Calculated properties

We ran DFT (r2SCAN) on HgMgO2 in R-3m and found that its slope of ω(P) for the highest-energy phonon is 5.8 cm-1/GPa, its −∂ln ν/∂ln V for the topmost phonon mode is 0.82, its smallest Gruneisen parameter of phonon modes at 50 cm-1 and above is -0.1 and its K0 is 97 GPa.